First-principles data

amorphous SiO2 with 4.1 OH per nm², reaction O-H* + MoCl5 → O-MoCl4* + HCl at a full inhibitor layer of benzotriazole (bound by benzotriazole + OH* → C6H4N3* + H2O; 2.1 per nm²), 1.45 nm² cell, gas at 10 Pa / transition-state theory on optB88-vdW//r2SCAN+rVV10 (remark: not checked against measurements; one patch of a glass that a learned potential made; the slab has a lower form; with estimated vibrations) / log10(net TOF / s⁻¹) at 250 °C, without competing reactions 0.9 / log10(net TOF / s⁻¹) at 400 °C, without competing reactions 0.5 / log10(net TOF / s⁻¹) at 550 °C, without competing reactions 0.3